Calculated properties

With PBEsol, we obtain for Gd$_{3}$AlO (P$\bar{4}$m2) (1.5 GPa) a net moment of 0.00 μB per atom. Calculations on RhCo3 (P-6m2) (+1% uniaxial strain along [0001], other dimensions held) with LDA yield a density of states within about 0.2 eV of the Fermi level of 1.288 states/eV per atom, a mean Fermi velocity of 2.633 10⁵ m/s, a spin polarisation near the Fermi level of -8.01 % and a largest spin moment on one atom of 1.662 μB. With r²SCAN, we obtain for ZrAu7 (Fm-3m) a bulk modulus of 149 GPa. With PBEsol, we obtain for FeIrPt6 (I4/mmm) (-1% biaxial strain in the (001) plane) a net moment of 0.55 μB per atom. Calculations on CoPd$_{5}$ (P$\bar{6}$m2) (+1.6% biaxial strain parallel to (0001), zero out-of-plane strain) with SevenNet-0 (machine-learned potential) yield an energy relative to the unstrained cell of 8.703 meV/atom and a mean in-plane stress, positive in tension of 5.603 GPa. With BEEF-vdW, we obtain for Mn$_{4}$GaC$_{2}$As (P$\bar{6}$m2) (FM ordering) a volume of 11.4 Å³ per atom. With r²SCAN, we obtain for Ag$_{3}$Zn$_{2}$F$_{7}$ (I4/mmm) a hole mass (harmonic mean over directions) of 4.090 m_e. Calculations on Ta4Nb7 (P-1) (at 12 GPa) with PET-OMat-S (machine-learned potential) yield a volume of 17.2 Å³ per atom.